Within r2SCAN meta-GGA, BaSrHf2O6 [P4/mmm] is found to have a m$_{e}$* of 0.48 m0.